| formula | symmetry | case | functional | theoretical direct gap E$_g$,dir [eV] |
|---|---|---|---|---|
| MgCdZn2O4 | Amm2 | +1.6% uniaxial strain along [010] | GW (G₀W₀@PBE) | 1.718 |
| ordered RuGe$_{0.25}$Si$_{0.75}$ | R3, #146 | - | PBEsol | 0.296 |
| Ba2Zn3As2O2 | I4/mmm | - | PBE | 0.386 |
| ordered Ge$_{0.5}$Si$_{0.5}$O$_2$ | P2$_1$, #4 | - | HSE06@PBE | 6.479 |